First-principles data

crystal & space group & method & result \\
\hline
NaInTe$_{2}$ & R$\bar{3}$m & r2SCAN+rVV10 & density 5.49 g/cc; energy above the convex hull of competing phases 33 meV/atom; atomisation energy per atom 2.89 eV atom⁻¹ \\
K3MgIrH6 & R-3m & DFT-r2SCAN & density 2.42 g/cc; atomisation energy per atom 2.60 eV atom⁻¹; total DOS at the Fermi energy 0.164 per eV per atom \\